First-principles data

When intact adsorbed N2 on bare α-Al2O3(0001) (coverage 0.73 per nm²) is calculated with r2SCAN on r2SCAN+rVV10 geometries, the vacuum level (VL) shift due to the adsorbate, referenced to the adsorbate-free surface is -0.34 eV. When titanium on the cadmium site in wurtzite CdS is calculated with r2SCAN+rVV10 with HSE06 band edges (remark: less sure for a partly filled d or f shell; this method missed its lab check), the trap level E_t − E_v (+2/+1) is 1.12 eV, the trap depth E_c − E_t (+2/+1) is 1.11 eV, the trap level E_t − E_v (+1/0) is 1.99 eV and the trap depth E_c − E_t (+1/0) is 0.24 eV. We ran HSE06 + Boltzmann transport with a constant mean free path on Ge1 Sc1 (space group Cmcm, No. 63) (r2SCAN-relaxed structure, c < a < b) (remark: the same calculation in r2SCAN missed its lab check; so anisotropic that a polycrystal's value can lie far from the mean) and found that its effective carrier density derived from the magnitude of the averaged Hall coefficient at 295 K is 2.40 ×10²² cm⁻³ and its Hall mobility μ_H at 295 K per nanometer of mean free path is 1.64 cm² V⁻¹ s⁻¹. When H2O adsorbed on a full inhibitor layer of methanethiol (bound by MeSH → CH3S* + ½ H2; 6.1 per nm²) on bare Cu(111) (1.48 nm² cell) is calculated with r2SCAN+rVV10, the Δμ per cell on adsorption (positive for positive end outward) is -0.17 e Å, the Δφ on adsorption is 0.20 eV, the shift in the adsorption energy due to zero-point vibrations is 0.05 eV and the harmonic ΔS of adsorption at 250 °C and 1 bar is -105 J/(mol K). We ran HSE06 hybrid DFT on Tc on Hf's site in monoclinic HfO2 (space group P21/c) (net spin 1 μB at charge +2 and 2 μB at charge +1) (remark: such energies were too low in their lab check) and found that its vertical transition energy for radiative electron capture, initial charge state +2 is 3.70 eV and its vertical electron photoionization energy of the defect in charge state +1 is 5.61 eV. We ran harmonic transition-state theory on RPBE//rev-vdW-DF2 on dissociation of adsorbed SiHBr₂ into SiHBr* and Br* on Si-terminated Mo₃Si(110) and found that its log10 of the rate constant of the forward reaction in s⁻¹ at 200 °C is 13.0, its log10 of the rate constant of the forward reaction in s⁻¹ at 300 °C is 12.9, its log10 of the rate constant of the forward reaction in s⁻¹ at 400 °C is 12.8 and its log10 of the reverse rate constant in s⁻¹ at 300 °C, per site at unit coverages is 10.5. We ran LAK on r2SCAN geometries on a Ga atom (bonded to 4 O; 2.76 Å from the defect) at an O vacancy holding one H (charge +1; as H on metal; the missing O was bonded to 3 Ga; nearest metals Ga at 1.6 Å, Ga at 2.1 Å, Ga at 2.7 Å, Ga at 2.8 Å and In at 3.3 Å) in amorphous InGaZnO4 (cooled at 3 K/ps) (remark: such values missed their lab check; a learned potential made the glass; includes a lasting rearrangement of the glass) and found that its NQCC C_Q for Ga-71 is 14.2 MHz. When a regular Al-O bond near the interface of amorphous Al2O3 on amorphous InGa3Zn2O8 (0.1 Å into the amorphous InGa3Zn2O8 from interface 1, total charge 0, reaction: among the atoms of Al-O + H2, a step that breaks In-O and H-H and forms In-H, Zn-O and O-H) is calculated with HISS (remark: one path at one site in one model; a more direct path may be much lower; not checked against measurements), the energy barrier from the initial state to the transition state is 1.05 eV and the activation energy for the reverse reaction, E_a,r is 0.11 eV. We ran HSE06-D3(BJ)//r2SCAN+rVV10 with a ωB97M-V cluster correction on the etch step (*O)2SiF2 + CHF3(g) → (*O)SiF3 + *OCHF2 (CHF3 breaking the Si-O back bond; once the site has reacted with 1 HF) on OH-terminated amorphous SiO₂ (4.1 OH nm⁻²) (Si center, neighbors before reaction F (1.57 Å), F (1.58 Å), O (1.60 Å) and O (1.61 Å), scission of the 1.61 Å bond, 1.45 nm² cell) (remark: r2SCAN+rVV10 missed its lab check on barriers; one patch of a glass that a learned potential made; one site of one small amorphous model; the saddle may be that of another motion; the surface is metastable, as it has a lower form) and found that its activation barrier relative to the adsorbed reactants is 2.51 eV, its energy of the transition state with respect to the infinitely separated reactants is 2.18 eV, its ΔE‡_rev is 2.50 eV and its overall energy barrier (largest rise from any state to a later one) is 2.51 eV. We ran transition-state theory on r2SCAN+rVV10 on dicarbonyl(cyclopentadienyl)(ethyl)ruthenium adsorbed on a-Si₃N₄ with 4.3 NH₂/nm² and 4.3 NH/nm² (at a gas pressure of 10 Pa, in a 1.16 nm² simulation cell) (remark: not checked against measurements; one patch of a glass that a learned potential made; the slab has a lower form) and found that its log10(equilibrium coverage) of the molecularly adsorbed species at 250 °C, as a fraction of sites and with reactions neglected is -6.8. When the aqueous conversion of [La(H3SiO4)(H2O)7]²⁺ (square antiprismatic, singlet, ligand bound by 1 O, protonated at O ×3) to [La(H3SiO4)(H2O)5]²⁺ (octahedral, singlet, ligand bound by 1 O, protonated at O ×3) (balanced by liquid water; ligand, in any protonation state: silicate) is calculated with r2SCAN-D4/SMD//B3LYP-D4 with no outer waters (remark: not checked against measurements), the standard Gibbs energy change at 25 °C is 15.5 kJ mol⁻¹. When acetylacetone (enol) adsorbed on fluorinated anatase TiO2(101), with 5.2 terminal F and 5.2 bridging F per nm² (molecularly adsorbed at 0.86 per nm²) is calculated with r2SCAN+rVV10 (remark: a bond of the surface opens), the sum of the net atomic Bader charges over the adsorbate is 0.23 e and the adsorption-induced vacuum level shift is -1.80 eV. We ran rev-vdW-DF2 on gaseous GaBr3, the monomer of Ga2Br6 (from the crystal with space group P21/c, 2 formula units per primitive cell) and found that its permanent electric dipole moment (μ) is 0.00 D and its lowest harmonic vibrational wavenumber is 78 cm⁻¹. When loss of a C atom from CNH₂* to the Ru(101̄1) surface, leaving NH₂* + C* is calculated with RPBE//rev-vdW-DF2 (remark: not checked against measurements), the reaction energy for separately adsorbed reactants and products is -0.67 eV. When an added copper atom in densified amorphous SiO₂ (charge +2, Fermi level at the gap centre, ⟨lowest-energy site⟩ averaged over the simulation cells) is calculated with PBEsol on r2SCAN geometries (remark: not checked against measurements; the glass is a bond-switching model), the E_sol (ref. bulk Cu) is 4.75 eV and the formation energy with μ_Cu set to the energy of an isolated Cu atom is 0.68 eV. When polar orthorhombic (Pca21) ZrO2 with Sc on 6.25% of the cation sites and compensating vacancies on 1.56% of the O sites ((111) film at 0% biaxial strain, one quasi-random Zr30Sc2O63 cell, uniform polarization reversal with oxygen crossing the cation planes, through Pbcm) is calculated with DFT (PBEsol) (remark: the same calculation in r2SCAN+rVV10 missed its lab check; real films switch at far lower fields), the intrinsic coercive field for forward switching, from the steepest slope of the energy path is 15.4 MV/cm and the backward intrinsic coercive field (maximum-slope estimate from the switching path) is 15.0 MV/cm.